Computed values

- β-Ga2O3 (C2/m), Ti on Ga's site next to a vacancy of Ga, charge 0, spin 1, on the Ga site with 4 O at a mean 1.84 Å and the Ga site with 4 O at a mean 1.84 Å, about C2h symmetry, nucleus: O with 2 Ga at 1.98 Å, with the most spin, mean of 2 alike: r²SCAN on HSE06 geometries (remark: in a test radical the isotropic part was over 25% off the all-electron value) ¹⁷O A_iso -51.2 MHz, ¹⁷O dipolar hyperfine coupling T (A∥ = a_iso + 2T) -66.0 MHz
- gas-phase electron–InClI collision process yielding the InI⁺ fragment ion, a neutral Cl atom and 2 free electrons: r²SCAN-D4//ωB97X-D3(BJ) (remark: not checked against measurements) Eth (thermochemical, 0 K) 10.93 eV
- amorphous Al2O3 film surface with an areal OH density of 7.2/nm², reaction C4H4N* + H2 → pyrrole + H* at a full inhibitor layer of pyrrole (bound by pyrrole + OH* → C4H4N* + H2O; 2.7 per nm²), lateral cell area 1.11 nm², under 10 Pa of gas: transition-state theory on optB88-vdW//r²SCAN+rVV10 (remark: r2SCAN+rVV10 missed its lab check on layers' densities and losses; a higher saddle may lie on the way; one patch of a glass that a learned potential made; the slab has a lower form) Arrhenius activation energy Ea with the adsorbed state as initial state, T = 250 °C 1.84 eV, log10(k/s⁻¹) from the adsorbed state at 250 °C -6.8, common logarithm of the rate coefficient for the reverse process (per second) at 250 °C 5.3, log10 of the reactive sticking coefficient at 250 °C -20.0
- amorphous In-Ga-Zn oxide (In:Ga:Zn = 1:2:1), O atom (bonded to 1 In and 2 Ga; 3.52 Å from the defect) at an O vacancy holding one H (charge +1; as H on metal; the missing O was bonded to 1 In and 2 Ga; nearest metals Ga at 1.9 Å, In at 2.0 Å, Ga at 2.9 Å, In at 3.1 Å and Zn at 3.3 Å): LAK on r²SCAN geometries (remark: such values missed their lab check; a learned potential made the glass; includes a lasting rearrangement of the glass) oxygen-17 quadrupolar coupling C_Q 3.33 MHz
- Mo (Im-3m), free-standing 2.9 nm thick (110) film, 13 atomic layers, with 7.1 N atoms/nm² adsorbed in an ordered layer on the top face: r²SCAN (remark: not checked against measurements) [E(slab + n N) − E(slab) − (n/2) E(N2)]/n without ZPE -1.66 eV
- SiH3/fluorinated m-HfO2(-111) (18.3 F nm⁻²), molecularly adsorbed at 0.76 per nm²: r²SCAN+rVV10 (remark: the surface is metastable, as it has a lower form; a bond of the surface opens) deformation energy of the substrate 1.92 eV, adsorbate deformation energy 0.01 eV, interaction energy between the distorted adsorbate and distorted surface -2.85 eV, nonlocal correlation contribution to the adsorption energy (dispersion) -0.15 eV, ΔE_ZPE on adsorption 0.16 eV, harmonic wavenumber of the highest-frequency adsorbate mode 2342 cm⁻¹
- Σ5 (310)[001] symmetric tilt GB in CsCl-type RuAl with P on Al sites, solute coverage 3.55 atoms/nm²: LAK + Landauer transport (remark: the same calculation in r2SCAN missed its lab check on pure metals' clean boundaries; may not be converged) solute-induced increase in specific grain boundary resistance 0.27 fΩ m², resistance-area product 2.84 fΩ m², ⟨R⟩, average electron reflection probability 78.7 %, Landauer conductance per unit cross-sectional area 0.2773 ×10¹⁵ S/m²
- wurtzite GaN (P63mc), Ge on N's site, net spin 1 μB at charge 0 and 0 μB at charge -1: DD-r²SCAN (remark: from an extrapolated curve; such barriers missed their lab check, and real ones can be far lower) classical h⁺ capture barrier (CCD curve crossing, q_initial = -1) 1.30 eV